First-principles data

[DFT (r2SCAN)] sodium europium titanium oxide NaEuTi2O6 in R3: theoretical direct band gap = 0.64 eV